First-principles data

compound	space group	functional	atomic volume [A^3/atom]
TiHf$_{2}$Se$_{6}$	C2/m	PBE+D3(BJ)	23.0